First-principles data

non-crystalline SiO2 carrying 4.1 OH per nm² of surface, surface O atom (bonded to Si; accepting an H bond from N, accepting an H bond from O; 0.4 Å below the adsorbate-free surface's top heavy atom) beside reacted HNMe2 (turned into C2H8N (with H from the slab, with no bond to the surface)), at a coverage of 0.69/nm²
functional: HSE06 ΔSCF on r²SCAN+rVV10 geometries
remark: its lab check passed, but had no case like this; one small patch, and a learned potential made the glass; the surface is metastable, as it has a lower form; other products may be lower
O 1s binding energy (referenced to the vacuum level of the adsorbate-free surface, calibrated to one measured line): 536.07 eV
O 1s binding energy shift relative to the substrate peak: -2.10 eV

hydroxylated monoclinic HfO2(-111) surface (2.3 terminal OH/nm², 2.3 bridging OH/nm²), surface O atom (bonded to 2 Hf; 0.7 Å below the adsorbate-free surface's top heavy atom) beside the adsorbed product of the step O-H* + (O)2Hf(NEtMe)2* → (O)3Hf(NEtMe)* + HNEtMe (earlier: Hf(NEtMe)4 binds at O-H and loses NEtMe as HNEtMe, then the grafted group loses NEtMe as HNEtMe to another O-H), at a coverage of 0.76/nm²
functional: HSE06 ΔSCF on r²SCAN+rVV10 geometries
remark: its lab check passed, but had no case like this; the product may have lower forms
O 1s binding energy (referenced to the vacuum level of the adsorbate-free surface, calibrated to one measured line): 534.30 eV
O 1s binding energy shift relative to the substrate peak: -0.90 eV